Computed values

## first-order saddle point on the gas-phase ligand-exchange pathway from SiF4 + Al(CH3)3 to SiF3CH3 + Al(CH3)2F, singlet path
ωB97X-D3(BJ) results
magnitude of the imaginary frequency: 177 cm-1
total Hirshfeld charge on the first reactant's atoms: -0.02 e

## first-order saddle point on the gas-phase ligand-exchange pathway from TaBr5 + SiH2Cl2 to TaHBr4 + SiHBrCl2, singlet path
ωB97X-D3(BJ) results
magnitude of the imaginary frequency: 52 cm-1
Ta-Si distance (additional bond between the two reactants): 3.27 Å
Ta-Si Mayer bond order (additional bond between the two reactants): 0.16
total Hirshfeld charge on the first reactant's atoms: 0.10 e